Calculated properties

compound & system & functional & remark & log10 of the forward reaction rate per site in s⁻¹ at unit coverages and 200 °C & log10 of the forward reaction rate per site in s⁻¹ at unit coverages and 300 °C & log10 of the forward reaction rate per site in s⁻¹ at unit coverages and 400 °C & common logarithm of the rate constant of the back reaction in s⁻¹ per site, at 300 °C and unit coverages \\
\hline
Me-amd* + CH3OH* → HMe-amd* + CH3O* on the Ru(0001) surface & HMe-amd: N,N'-dimethylacetamidine, Me-amd: N,N'-dimethylacetamidinate & harmonic transition-state theory on optB88-vdW//rev-vdW-DF2 & the same calculation in rev-vdW-DF2 missed its lab check on barriers & 10.9 & 10.9 & 10.9 & 10.4 \\